Calculated properties

DFT-HSE06 run on Y2Pt3CuGa4 (C222, No. 21), substitutional lutetium on the yttrium site, 1-in-6 replacement (remark: doubtful: the cells may differ in a second way, such as a distortion that only some of them made, so their differences needn't come from the stated change) finished: DOS within ~0.4 eV of EF = 0.402 states/eV per atom
HSE03 run on TaRhCu2 (I-4m2, No. 119) finished: DOS within ~0.4 eV of EF = 0.481 states/eV per atom
AM05 run on Pd2CuIn (P4/mmm, No. 123) finished: DOS within ~0.4 eV of EF = 0.248 states/eV per atom
DFT-PBEsol run on Mg2Cu3P (P6_3/mmc, No. 194), substitutional silver on the magnesium site, 1-in-12 replacement finished: DOS within ~0.4 eV of EF = 0.222 states/eV per atom
DFT-HSE06 run on Sc2ZrAl6 (P6/mmm, No. 191), neutral zirconium vacancy defect, periodic cell with 54 atoms finished: DOS within ~0.4 eV of EF = 0.300 states/eV per atom
r2SCAN+rVV10 run on ScFe2SnO6 (R3, No. 146), substitutional indium on the tin site, 1-in-4 replacement finished: DOS within ~0.4 eV of EF = 0.367 states/eV per atom, DOS spin polarization near EF = 0.00 %, total magnetic moment per cell = 0.685 Bohr magnetons, largest atomic spin magnetic moment = 3.874 Bohr magnetons
DFT-PBEsol run on La2AlSi (Pmc2_1, No. 26), substitutional lead on the silicon site, 1-in-8 replacement finished: DOS within ~0.4 eV of EF = 0.919 states/eV per atom
DFT-PBEsol run on HfZr7N8 (P-6m2, No. 187), substitutional carbon on the nitrogen site (site 2 of 4), 12.5% C doping finished: DOS within ~0.4 eV of EF = 0.262 states/eV per atom
DFT-PBEsol run on TaMoIr2Co4 (Amm2, No. 38), substitutional rhenium on the molybdenum site, 1-in-4 replacement finished: DOS within ~0.4 eV of EF = 0.822 states/eV per atom, DOS spin polarization near EF = -0.40 %, total magnetic moment per cell = 2.154 Bohr magnetons, largest atomic spin magnetic moment = 0.279 Bohr magnetons
rev-vdW-DF2 run on TaReSi (P31m, No. 157), neutral silicon vacancy defect (9-fold site), periodic cell with 27 atoms finished: DOS within ~0.4 eV of EF = 0.435 states/eV per atom
DFT-r2SCAN run on BaAu11Zn (P-1, No. 2), neutral gold vacancy defect (next to 10 Au), periodic cell with 26 atoms finished: DOS within ~0.4 eV of EF = 0.269 states/eV per atom
DFT-r2SCAN run on W3SnS7Se (P3m1, No. 156), substitutional bismuth on the sulfur site (site 7 of 7), 1-in-21 replacement finished: DOS within ~0.4 eV of EF = 0.187 states/eV per atom
MS1 run on BaMgAu (P31m, No. 157), neutral magnesium-on-barium antisite, periodic cell with 27 atoms finished: DOS within ~0.4 eV of EF = 0.613 states/eV per atom
BEEF-vdW run on FeCo3 (R-3m, No. 166), neutral cobalt vacancy defect (next to 9 Co and 3 Fe), periodic cell with 36 atoms finished: DOS within ~0.4 eV of EF = 1.098 states/eV per atom, DOS spin polarization near EF = -57.04 %, total magnetic moment per cell = 64.7 Bohr magnetons, largest atomic spin magnetic moment = 2.470 Bohr magnetons
rev-vdW-DF2 run on Ta3WS7Se (Cm, No. 8) finished: DOS within ~0.4 eV of EF = 0.505 states/eV per atom
DFT-HSE06 run on θ-TaN (P-6m2), Pd substituting for Ta, 12.5% Pd finished: DOS within ~0.4 eV of EF = 0.217 states/eV per atom
DFT-HSE06 run on Au7Cu2 (P-62m) (remark: doubtful) finished: DOS within ~0.4 eV of EF = 0.263 states/eV per atom
LAK run on Mg3RhAl3Si2 (P31m, No. 157), neutral interstitial boron, periodic cell with 54 atoms finished: DOS within ~0.4 eV of EF = 0.283 states/eV per atom
HSE12s run on Heusler NbRu2Al, substitutional vanadium on the ruthenium site, 1-in-16 replacement finished: DOS within ~0.4 eV of EF = 0.022 states/eV per atom, DOS spin polarization near EF = -5.54 %, total magnetic moment per cell = 3 Bohr magnetons, largest atomic spin magnetic moment = 2.418 Bohr magnetons
r2SCAN+rVV10 run on YZr5N6 (C2/m), neutral Zr vacancy (site 3 of 3), 36-atom cell finished: DOS within ~0.4 eV of EF = 0.240 states/eV per atom
DFT-PBEsol run on Ba2SnPbRh2Ge4 (Amm2, No. 38) finished: DOS within ~0.4 eV of EF = 0.418 states/eV per atom, shear modulus (VRH average) = 37.62 GPa, VRH Young's modulus = 97.68 GPa, maximum phonon frequency at Γ (simulation cell) = 219.5 cm-1, ΔE_mix vs. I4mm BaSnRhGe2 and I4mm BaPbRhGe2 = -0.447 meV per atom, νH = 0.298
r2SCAN+rVV10 run on Ti2CoGa3 (P6_3/mmc, No. 194) finished: DOS within ~0.4 eV of EF = 0.515 states/eV per atom, DOS spin polarization near EF = 4.78 %, largest atomic spin magnetic moment = 0.983 Bohr magnetons
DFT-r2SCAN run on rock-salt TiN (Fm-3m) finished: DOS within ~0.4 eV of EF = 0.409 states/eV per atom
HSEsol run on Ca2Au4Ga3Sn (P-4m2, No. 115), neutral gold vacancy defect (site 2 of 3), periodic cell with 30 atoms finished: DOS within ~0.4 eV of EF = 0.350 states/eV per atom
DFT-PBEsol run on Ta2Mo2C3 (P-1, No. 2) finished: DOS within ~0.4 eV of EF = 0.401 states/eV per atom
LAK run on TaW2Mo (Pmmm, No. 47) finished: DOS within ~0.4 eV of EF = 0.423 states/eV per atom
DFT-r2SCAN run on Ta3Mn (Pm-3n) finished: DOS within ~0.4 eV of EF = 1.001 states/eV per atom
DFT-r2SCAN run on Hf3ZrCo4 (R-3m, No. 166) finished: DOS within ~0.4 eV of EF = 0.468 states/eV per atom, DOS spin polarization near EF = 63.47 %, largest atomic spin magnetic moment = 1.441 Bohr magnetons
DFT-PBEsol run on cubic scandium nitride, neutral interstitial carbon, periodic cell with 32 atoms finished: DOS within ~0.4 eV of EF = 0.136 states/eV per atom
HISS run on WInO4 (P2_1/c, No. 14) finished: DOS within ~0.4 eV of EF = 0.294 states/eV per atom
HSEsol run on Heusler ScCu2Ga, substitutional hafnium on the scandium site, 1-in-8 replacement finished: DOS within ~0.4 eV of EF = 0.222 states/eV per atom
r2SCAN+SOC run on BaMg9Al3 (C2/m), Zn substituting for Mg (10-fold site), 1 in 36 finished: DOS within ~0.4 eV of EF = 0.386 states/eV per atom